Computed values

ScAs2S4I [P4/mmm] | PBEsol | V/N 26.7 A^3/atom
titanium(IV) sulfide (TiS2) [P63mc] | PBE+D3(BJ) | bulk modulus 43 GPa [experimental value: TiS2 (P-3m1): bulk modulus = 45.9 GPa]